DFT results

## YZr5Al4 (space group P4/mmm)
BEEF-vdW results
volume: 20.8 Å3/atom

## Cu₂Ga₂S₃Te (space group P3m1)
rVV10 results
volume: 21.9 Å3/atom